{"compound": "amorphous oxide of In and Ga in the atomic ratio 1:1", "system": "In atom (with a share of the trapped electrons; neighbours O at 2.20, 2.27, 2.37 and 2.40 Å; nearest metal Ga at 3.19 Å; 1.95 Å from the defect) at an O vacancy (charge 0; the missing O was bonded to 2 In and 2 Ga; nearest metals In at 2.0 Å, Ga at 2.0 Å, Ga at 2.4 Å, In at 2.9 Å and In at 3.4 Å)", "method": "r2SCAN", "remark": "a learned potential made the glass", "Δn_s in the atomic sphere relative to the same atom without the defect": 0.21}
{"compound": "amorphous oxide of In and Ga in the atomic ratio 1:2", "system": "Ga atom (with a share of the trapped electrons; neighbours O at 1.84, 1.89 and 2.00 Å; nearest metal Ga at 2.47 Å; 1.57 Å from the defect) at an O vacancy (charge 0; the missing O was bonded to 2 Ga; nearest metals Ga at 1.6 Å, Ga at 1.7 Å, Ga at 2.6 Å, In at 3.3 Å and In at 3.5 Å)", "method": "r2SCAN", "remark": "a learned potential made the glass", "Δn_s in the atomic sphere relative to the same atom without the defect": 0.08}
{"compound": "amorphous In-Ga-Zn oxide (In:Ga:Zn = 2:1:3)", "system": "Zn atom (with a share of the trapped electrons; neighbours O at 1.98, 2.02 and 2.11 Å; nearest metal In at 2.62 Å; 1.27 Å from the defect) at an O vacancy (charge 0; the missing O was bonded to 2 In and 1 Zn; nearest metals Zn at 1.3 Å, In at 2.1 Å, In at 2.2 Å, Ga at 2.9 Å and Ga at 3.0 Å)", "method": "r2SCAN", "remark": "a learned potential made the glass", "Δn_s in the atomic sphere relative to the same atom without the defect": 0.08}
{"compound": "amorphous oxide of Ga and Zn in the atomic ratio 1:5", "system": "Ga atom (with a share of the trapped electrons; neighbours O at 1.89, 1.90 and 2.06 Å; nearest metal Zn at 2.42 Å; 3.33 Å from the defect) at interstitial H (charge -1; as a hydroxyl; nearest metals Ga at 2.4 Å, Zn at 2.4 Å, Zn at 2.8 Å, Zn at 3.0 Å and Zn at 3.1 Å)", "method": "r2SCAN", "remark": "a learned potential made the glass; metals trap two of the electrons, and in HSE06 such forms are almost never as stable as charge +1; includes a lasting rearrangement of the glass", "Δn_s in the atomic sphere relative to the same atom without the defect": 0.14}
{"compound": "a-InGaZnO₄ (low density, 5.24 g/cc)", "system": "In atom (with a share of the trapped electrons; neighbours O at 2.11, 2.21, 2.27 and 2.59 Å; H at 2.08 Å; nearest metal In at 2.84 Å; 1.55 Å from the defect) at an O vacancy holding one H (charge -1; as H on metal; the missing O was bonded to 2 In and 1 Zn; nearest metals In at 1.5 Å, In at 1.8 Å, Zn at 2.1 Å, Ga at 3.3 Å and Zn at 3.5 Å)", "method": "r2SCAN", "remark": "a learned potential made the glass; it may ionize in a larger cell; metals trap two of the electrons, and in HSE06 such forms are almost never as stable as charge +1", "Δn_s in the atomic sphere relative to the same atom without the defect": 0.06}
{"compound": "amorphous indium gallium zinc oxide with an atomic ratio of In:Ga:Zn = 10:1:1", "system": "In atom (with a share of the trapped electrons; neighbours O at 2.07, 2.09 and 2.20 Å; nearest metal In at 2.86 Å; 1.93 Å from the defect) at an O vacancy (charge 0; the missing O was bonded to 4 In; nearest metals In at 1.5 Å, In at 1.9 Å, In at 2.4 Å, In at 2.6 Å and In at 3.7 Å)", "method": "r2SCAN", "remark": "a learned potential made the glass; includes a lasting rearrangement of the glass", "Δn_s in the atomic sphere relative to the same atom without the defect": 0.14}
{"compound": "amorphous oxide of In and Zn in the atomic ratio 5:1", "system": "In atom (with a share of the trapped electrons; neighbours O at 2.15, 2.31 and 2.47 Å; nearest metal In at 2.91 Å; 2.2 Å from the defect) at an O vacancy holding one H (charge -1; as H on metal; the missing O was bonded to 4 In; nearest metals In at 2.0 Å, In at 2.2 Å, In at 2.3 Å, In at 2.4 Å and Zn at 3.3 Å)", "method": "r2SCAN", "remark": "a learned potential made the glass; it may ionize in a larger cell; metals trap two of the electrons, and in HSE06 such forms are almost never as stable as charge +1", "Δn_s in the atomic sphere relative to the same atom without the defect": 0.30}